Compound & Symmetry & Method & Remark & Energy relative to the Immm ordering [meV atom⁻¹] \\
\hline
HfSnSi$_{2}$O$_{8}$ & Pmmm, no. 47 & PBEsol & - & -6.516 \\
HfZr2N3 & C2/c & PBE & doubtful: it includes the strain energy of another functional's geometry & 0.025 \\
SnSi$_{3}$O$_{8}$ & Cmmm, no. 65 & SevenNet-l3i5+D3(BJ) (machine-learned potential) & - & -13.29 \\